1. MoS₂, two-dimensional (2D) nanosheet: LDA ⟨d_NN⟩ 2.401 Å, thickness between the outermost atoms 3.219 Å, lattice parameter a 3.087 Å, average Mo-site bond length (6 nearest neighbors) 2.401 Å